DFT (LDA) gives D0c AlPt₃ a density of states N(E) averaged over approximately EF ± 0.4 eV of 0.521 states/eV per atom.